Calculated properties

Within DFT-HSE06, substitutional zinc on the indium site (ZnIn) in bixbyite In2O3 (charge +1, spin 1, on the In site with 6 O at a mean 2.19 Å, about C2 symmetry, nucleus: In with 6 O at 2.13 to 2.29 Å, 4.79 Å from the atom with the most spin, mean of 2 alike) (remark: a lower, rearranged state exists; the isotropic part lacks core polarization) is found to have a ¹¹⁵In hyperfine A-tensor eigenvalue with the smallest absolute value of -22.7 MHz, an intermediate-magnitude principal value of the ¹¹⁵In hyperfine tensor of -24.8 MHz and a ¹¹⁵In hyperfine A-tensor eigenvalue with the largest absolute value of -25.0 MHz.
The nitrogen–nitrogen complex (NO–NO) in ZnGaInO4 (P2/m) (Ga and Zn ordered in rows, charge +3, spin 1/2, on the O site with 2 Ga and 2 Zn at a mean 1.99 Å and the O site with 1 Ga and 3 In at a mean 2.15 Å, about Cs symmetry, nucleus: In with 5 O at 2.09 to 2.19 Å, 2.96 Å from the atom with the most spin, mean of 2 alike) was studied in DFT-HSE06 (remark: the isotropic part lacks core polarization), where its ¹¹⁵In hyperfine A-tensor eigenvalue with the smallest absolute value equals 4.18 MHz, its intermediate-magnitude principal value of the ¹¹⁵In hyperfine tensor equals 4.79 MHz and its ¹¹⁵In hyperfine A-tensor eigenvalue with the largest absolute value equals 11.0 MHz.